Simulation summary

Mo((CH3)3CN)2(N(CH3)2)2 adsorbed on Mo/Si-terminated tetragonal MoSi2(110)
functional: rev-vdW-DF2
d(Mo_ads–Si_surf), shortest: 2.52 Å
minimum Mo-Mo bond length between adsorbate and surface: 2.98 Å
d(H_ads–Mo_surf), shortest: 2.09 Å
d(N_ads–Mo_surf), shortest: 1.94 Å
d_C–C of the adsorbed species: 1.54 Å
d_max(Mo-N) within the adsorbate: 2.35 Å